Simulation summary

r²SCAN with HSE06 band edges predicts that the Sb_Sn defect in dolomite-type MgSn(BO₃)₂ has an emission width at 300 K (hole capture at charge -1) of 0.79 eV.